Computed values

Crystal; Case; Functional; Remark; Result
CF4 on fluorinated monoclinic HfO2(-111) with 18.3 F/nm²; coverage 0.76 per nm², intact; r²SCAN+rVV10; "not checked against measurements; the surface is metastable, as it has a lower form"; E_ad (negative values indicate attraction to the surface) -0.31 eV
EtSH adsorbed on Si(111), with one H on each top Si atom; coverage 0.87 per nm², intact; RPA@PBEsol//r²SCAN+rVV10; not checked against measurements; E_ad (negative values indicate attraction to the surface) -0.18 eV
hexafluorobutadiene adsorbed on Ru(0001), with a full layer of H in fcc hollows; coverage 0.99 per nm², intact; rev-vdW-DF2; "not checked against measurements; at best metastable, as a reacted form is lower in r2SCAN+rVV10"; E_ad (negative values indicate attraction to the surface) -0.43 eV
NHNH adsorbed on N/Ti-terminated TiN(100); -; r²SCAN+rVV10//rev-vdW-DF2; the same calculation in rev-vdW-DF2 missed its lab check; "adsorption energy, with more negative values meaning stronger binding -2.30 eV; energy of formation from NH3(g) and H2(g) 1.28 eV"
AlCl3 on a (2×1)-O overlayer at threefold hollows on W(110), θ_O = 1/2 ML; coverage 0.88 per nm², intact; vdW-DF2; "not checked against measurements; counts from the monomer, though the vapour can be largely dimers; at best metastable, as a reacted form is lower in r2SCAN+rVV10"; E_ad (negative values indicate attraction to the surface) -1.42 eV
SiMe4 adsorbed on bare anatase TiO2(101); coverage 0.86 per nm², intact; rev-vdW-DF2//r²SCAN+rVV10; not checked against measurements; E_ad (negative values indicate attraction to the surface) -0.51 eV
CF3COOH adsorbed on an amorphous Si3N4 surface carrying 4.3 NH2 and 4.3 NH groups per nm²; coverage 0.86 per nm², intact; HSE06-D3//r²SCAN+rVV10; "not checked against measurements; one small patch, and a learned potential made the glass; the surface is metastable, as it has a lower form; at best metastable, as a reacted form is lower in r2SCAN+rVV10"; E_ad (negative values indicate attraction to the surface) -1.00 eV
CHF3 adsorbed on OH-terminated amorphous Al2O3 (7.2 OH nm⁻²); coverage 0.90 per nm², intact; ωB97M-V//r²SCAN+rVV10; "not checked against measurements; one small patch, and a learned potential made the glass; the surface is metastable, as it has a lower form"; E_ad (negative values indicate attraction to the surface) -0.51 eV
WCl5 adsorbate on a bare germanium (100) substrate, p(2×2) buckled-dimer surface; coverage 0.78 per nm², intact; HSE06-D3//r²SCAN+rVV10; "the same calculation in r2SCAN+rVV10 missed its lab check; the gap nearly closes, so it's sensitive to the cell and method"; E_ad (negative values indicate attraction to the surface) -2.44 eV
benzene adsorbed on amorphous SiO2 with 4.1 OH per nm²; coverage 0.69 per nm², intact; ωB97M-V//r²SCAN+rVV10; "the same calculation in r2SCAN+rVV10 missed its lab check; one small patch, and a learned potential made the glass; the surface is metastable, as it has a lower form"; E_ad (negative values indicate attraction to the surface) -0.71 eV
aniline adsorbed on bare C54-TiSi2(001); coverage 0.64 per nm², intact; optB88-vdW; "not checked against measurements; the thin slab distorts; the surface is metastable, as it has a lower form; a bond of the surface opens"; E_ad (negative values indicate attraction to the surface) -1.87 eV
PH3 adsorbed on the NiSi (010) facet terminated by nickel and silicon (b axis shortest, c axis longest); -; rev-vdW-DF2; this method missed its lab check; adsorption energy, with more negative values meaning stronger binding -1.03 eV
octamethylcyclotetrasiloxane adsorbed on bare Cu(111); coverage 0.67 per nm², intact; r²SCAN+rVV10; this method missed its lab check; E_ad (negative values indicate attraction to the surface) -0.96 eV
Sn(NMe2)4 adsorbed on AlN(0001), with NH2 on three in four of the top Al atoms and NH3 on the rest; coverage 1.00 per nm², intact; rev-vdW-DF2//r²SCAN+rVV10; "not checked against measurements; the slab has an unscreened polarization field"; E_ad (negative values indicate attraction to the surface) -0.63 eV
atomic fluorine adsorbed on the clean (111) facet of Pt; coverage 0.94 per nm²; vdW-DF2; the same calculation in r2SCAN+rVV10 missed its lab check; "E_ad (negative values indicate attraction to the surface) -2.94 eV; adsorption energy E_ads, with ½ E(F2) as the adsorbate reference -2.03 eV"
MoOBr3 adsorbed on Mo(110); -; RPBE//rev-vdW-DF2; the same calculation in rev-vdW-DF2 missed its lab check; "adsorption energy, with more negative values meaning stronger binding -3.70 eV; E_form using solid Mo and HBr, H2O and H2 gases as references -4.61 eV"